DFT results

[rev-vdW-DF2] bare m-HfO₂(001) surface, ordered monolayer of the carboxylic acid C13H26O2 (R-COOH → RCOO* + H*, R = dodecyl, H* on a surface anion), grafting density 2.53 molecules/nm², 2 per simulation cell (remark: this kind of calculation missed its lab check; includes a rearrangement of the surface): height of the monolayer's topmost atom above that of the uncoated surface, excluding hydrogen atoms = 9.4 Å
[binary-encounter-Bethe (BEB) theory on Hartree-Fock orbitals with an ωB97M-V threshold] gaseous AsCl2(OtBu), name: (tert-butoxy)dichloroarsine (remark: not checked against measurements): electron-impact ionisation rate coefficient for Maxwellian electrons at kT = 2 eV = 2.8e-16 m³/s, electron-impact ionisation rate coefficient for Maxwellian electrons at kT = 3 eV = 2.9e-15 m³/s, electron-impact ionisation rate coefficient for Maxwellian electrons at kT = 5 eV = 2.2e-14 m³/s, electron-impact ionisation rate coefficient for Maxwellian electrons at kT = 10 eV = 1.3e-13 m³/s